Task: estimate the rev-vdW-DF2//r2SCAN+rVV10 result for the reaction HCl(g) → HCl(surface, split or whole) on surface formed by adsorbing HCl on bare GaAs(110) at an areal density of 8.9 nm⁻² (1.35 nm² cell) (remark: r2SCAN+rVV10 missed its lab check on metals; a rebuilt layer, which a real surface needn't reach).
Answer: mean reaction energy between zero coverage and this coverage -0.80 eV and incremental reaction energy, averaged from 6.7 per nm² up to this coverage -0.53 eV

Q: What does rev-vdW-DF2//r2SCAN+rVV10 give for the reaction 1/2 O2(g) → O(surface) on initially bare NiSi(010) surface (Pnma, shortest axis b) at an adsorbed O coverage of 28.3 nm⁻² (1.13 nm² cell) (remark: not checked against measurements; a rebuilt layer, which a real surface needn't reach; r2SCAN+rVV10's magnetism here may be an artefact; the starting surface has a lower form)?
A: The mean reaction energy between zero coverage and this coverage is -3.80 eV and the incremental reaction energy, averaged from 21.3 per nm² up to this coverage is -3.69 eV.